First-principles data

Crystal, Case, Method, Remark, "Mo 3d5/2 binding energy (referenced to the Fermi level, calibrated to one measured line) [eV]", Mo 3d5/2 binding energy shift relative to the substrate peak [eV]
pristine Mo(110), "surface Mo atom (bonded to H and 10 Mo, and to Si of the adsorbate; 0.1 Å above the adsorbate-free surface's top heavy atom) beside reacted SiH2Cl2 (split into SiH2 (on Mo) and 2 × Cl (on Mo)), coverage 0.89 × 10¹⁴ cm⁻²", PBEsol ΔSCF on r²SCAN+rVV10 geometries, "its lab check passed, but had no case like this; other products may be lower", 227.66, -0.24